First-principles data

[r2SCAN+rVV10] WRh3 in P63/mmc, V substituting for W, 1 in 6: energy of substitution = -0.62 eV
[PET-MAD-S 1.6 (machine-learned potential)] HfZrMoN3 in #187, Ta dopant on a Zr site (site 1 of 2), on 1 of 8 sublattice sites: energy of substitution = 1.23 eV
[HSE06] La4BiAs2Se in #10, Mn dopant on a Bi site, on 1 of 4 sublattice sites (remark: doubtful: it includes the strain energy of another functional's geometry): energy of substitution = 4.04 eV
[PBEsol] ZrNiCuSi2 in #119, Y dopant on a Zr site, on 1 of 5 sublattice sites: energy of substitution = -0.09 eV
[PBEsol] full-Heusler FeCo2Ga, Si dopant on a Co site, on 1 of 16 sublattice sites: energy of substitution = 1.02 eV
[PET-MAD-S 1.6 (machine-learned potential)] AgCuPS4 in #82, As dopant on a P site, on 1 of 5 sublattice sites: energy of substitution = 0.95 eV
[SevenNet-0 (machine-learned potential)] ordered PbSnSe0.5Te1.5 in #1, Sb dopant on a Se site, on 1 of 4 sublattice sites: energy of substitution = 1.07 eV
[PBEsol] ilmenite-type zinc metastannate, Cd dopant on a Sn site, on 1 of 8 sublattice sites: energy of substitution = 4.85 eV
[PBEsol] Pd3Au4Bi in I4/mmm, Pt substituting for Pd (next to 8 Au and 4 Pd), 1 in 15: energy of substitution = 0.34 eV
[MACE-MPA-0 (machine-learned potential)] La3HfBi5 in #193, Nb dopant on a Hf site, on 1 of 4 sublattice sites: energy of substitution = 0.94 eV
[BEEF-vdW] ordered BaZr0.5Ti0.5O3 in #225, In dopant on a Ti site, on 1 of 4 sublattice sites: energy of substitution = 6.64 eV
[r2SCAN+rVV10] ZrSnS4 in #31, Bi dopant on a Sn site, on 1 of 4 sublattice sites: energy of substitution = 1.14 eV